Computed values

Pt_6 adsorbed on pristine rutile TiO2(110) (lowest in energy among the flat-lying isomers) was studied in r2SCAN+rVV10 (remark: depends on the slab's thickness), where its shortest Pt-Pt distance within the cluster equals 2.38 Å, its shortest distance to a surface O atom equals 2.19 Å, its net Bader charge on the cluster equals 0.49 e, its net Hirshfeld spin moment on the cluster equals 0.0 μB and its adhesion energy against the free cluster frozen in this shape (positive if bound) equals 6.85 eV.